Calculated properties

We ran HISS on tetragonal Sn₂AuBaGe (space group I4mm) and found that its atomic volume is 26 Å3/atom.

We ran PET-OMat-S (machine-learned potential) on cubic Ge₅SiN₈ (space group F4̄3m) and found that its polycrystalline shear modulus in the Voigt-Reuss-Hill approximation is 171.7 GPa, its E_Hill is 408.8 GPa, its elastic stiffness c11 is 377.7 GPa, its elastic stiffness c12 is 141.4 GPa, its elastic stiffness c44 is 220.5 GPa and its Hill-averaged Poisson ratio is 0.191.

When rhombohedral AlGa₄N₄Sb (space group R3m) is calculated with r2SCAN meta-GGA, the theoretical band-gap energy is 0.0 eV.

When TaNbSe (space group P4/nmm) is calculated with r2SCAN+SOC, the DOS within ~0.4 eV of EF is 0.527 states/eV per atom.